DFT results

HSE12 predicts that the (0 1 0) surface of Ba₂GaSnAs in P2₁/m (slab thickness = 9.2 Å) (remark: doubtful: it includes the strain energy of another functional's geometry) has a surface energy of 0.68 J/m2.
r2SCAN gives a neutral Sr-on-Si antisite in SrSiO3 in Pm-3m (40-atom cell) a highest spin moment of any atom of 0.110 μ_B.
HSE06 predicts that the (1 0 0) surface of SrIrNiSb₂ in P4/nmm (slab thickness = 9.1 Å) has a theoretical energy gap of 0.00 eV.
HSE06 gives a neutral native nitrogen interstitial (Nᵢ) in Hf₂Zr₃C₂N₃ in Cm (calculated in a cell of 30 atoms) a DOS within ~0.4 eV of E_F of 0.208 states/eV per atom.